DFT results

formula, space group, case, functional, remark, ΔE_sub [eV]
Au₂S, "Pn3̄m, No. 224", "Bi_{S} defect, 1 out of 8", DFT (PBE), -, 2.58
fluorite CeO₂, -, "Nd_{Ce} defect, 1 out of 8", DFT (PBE), -, 1.60
MgZn₅O₆, "Cm, No. 8", "Ag_{Zn} defect (site 5 of 5), 1 out of 15", r2SCAN meta-GGA, -, 4.23
SbSeI, "P2₁/c, No. 14", "S_{Se} defect, 1 out of 12", r2SCAN+rVV10, doubtful: it includes the strain energy of another functional's geometry, -0.11